Simulation summary

Task: estimate the DFT (r2SCAN) result for La2HfN (space group Immm, no. 71).
Answer: density ρ 7.511 g/cm^3, avg. NN distance r_NN 2.379 Å, lattice parameter along the a axis 3.764 Å, cell parameter along the b axis 4.350 Å, c 12.70 Å and mean distance between the lanthanum site and the 2 closest atoms 2.582 Å

Q: What does DFT (r2SCAN) give for SrV2PdS8 (space group P-3, no. 147)?
A: The density ρ is 3.502 g/cm^3, the avg. NN distance r_NN is 2.259 Å, the lattice parameter along the a axis is 5.987 Å, the c is 8.436 Å and the d_avg (S site to first-shell neighbours) is 2.256 Å.